monoclinic Co3PtNi2 (space group P2/m, No. 10), ε_[010] = +2.25%, uniaxial / LDA / net moment 1.11 μB per atom
triclinic Na4Li4HfTiO8 (space group P-1, No. 2) / HSE06 / theoretical band gap 4.49 eV
Rh4Ni3 (space group Cm) / r²SCAN / density of states within about 0.2 eV of the Fermi level 1.208 states/eV per atom / spin polarisation near the Fermi level -18.48 % / largest spin moment on one atom 0.894 μB
cubic AlSn2TaO6 (space group Fm-3m, No. 225), using the ScSn2TaO6 cell parameters / HSE06 / theoretical band gap 2.94 eV
hexagonal Cd2WVN4 (space group P-6m2, No. 187), using the Cd2WMoN4 cell parameters / MS-B86bl / density of states within about 0.2 eV of the Fermi level 0.242 states/eV per atom / spin polarisation near the Fermi level -19.91 % / largest spin moment on one atom 0.961 μB
cubic Cr3Co (space group Pm-3n, No. 223), uniaxial [001] strain of +1.6%, laterally clamped / PBEsol / mean distance to the nearest neighbour 2.287 Å / shortest distance from Co to its first shell of neighbours 2.479 Å / longest distance from Co to its first shell of neighbours 2.508 Å
trigonal PbMg5S4Se2 (space group P3m1, No. 156) / PET-OMat-S (machine-learned potential) / energy of formation -1.20 eV per atom
triclinic C10H6S2 (space group P-1, No. 2) / rVV10 / hole mass (harmonic mean over directions) 3.191 m_e
monoclinic Ba6Au3Sb2As (space group C2/c, No. 15) / HSE06 / theoretical band gap 0.96 eV
ZrTaNb (space group P3m1), -3.6% biaxial strain in the (0001) plane / TPSS / reflectance at 589 nm 58.48 % / refractive index at 589 nm 2.412 / extinction coefficient at 589 nm 3.405 / refractive index at 193 nm 0.961 / extinction coefficient at 193 nm 2.834
tetragonal Ti4O5 (space group I4/m, No. 87), ε_[001] = +1%, uniaxial / r²SCAN / lattice constant a 6.583 Å / lattice constant c 4.185 Å / density 4.971 g/cm³ / mean distance to the nearest neighbour 2.032 Å / shortest distance from O to its first shell of neighbours 2.001 Å / longest distance from O to its first shell of neighbours 2.128 Å [experiment: unstrained Ti4O5 (tetragonal, I4/m): a = 6.632, c = 4.156 Å (phase stable below 720 C, X-ray diffraction)]
RbMgCrCl6 (space group P312), spins alternating (0001) planes / r²SCAN / largest spin moment on one atom 2.948 μB / energy relative to the ferromagnetic start 0.01 meV per Cr atom
trigonal ScAgS2 (space group P3m1, No. 156) / HSE06 / theoretical band gap 2.62 eV
rhombohedral HfZrTa2N4 (space group R3m, No. 160) / PBEsol / volume 11.0 Å³ per atom
tetragonal Pb3In2O5Se (space group P4/mmm, No. 123) / SevenNet-0 (machine-learned potential) / energy of formation -1.09 eV per atom
trigonal LuAgMo2O8 (space group P-3m1, No. 164) / OFR2 / theoretical smallest direct gap 3.470 eV [experiment: LuAgMo2O8 (scheelite-type, I41/a): band gap 3.08 eV]